Simulation summary

| Crystal | Symmetry | Method | Curie–Weiss θ [K] | measured |
|---|---|---|---|---|
| trigonal CrLiS2 | P-3m1 | r2SCAN meta-GGA | -42 | Curie-Weiss temperature -276 K |
| triclinic CoRb4Si2O7 | P-1 | r²SCAN+U | -0.91 | - |
| monoclinic MoGdO4F | P21/c | r2SCAN meta-GGA | -0.62 | - |
| monoclinic calcium copper selenite (CaCu(SeO3)2) | C2/c | r²SCAN+U | -15 | - |